Calculated properties

- Ga-doped Σ17(410)[001] symmetric tilt grain boundary in fcc Cu, 1 solute atom per 0.79 nm²: DFT-r2SCAN (remark: not checked against measurements) surface segregation energy from a substitutional site in bulk Cu, solute left at its as-cleaved site (negative if bound) -0.47 eV
- Si at the coherent Cu(111)/bilayer h-BN interface, one solute atom per 0.66 nm², with BN strained 0.7% and 0.7% to fit a 1:1 surface-cell match at 0° rotation: r2SCAN+rVV10 (remark: not checked against measurements; an idealized interface, with no sites tried inside the BN) E$_{seg}$^FS, solute from a bulk substitutional site in Cu to the Cu fracture surface (negative = binding) -0.47 eV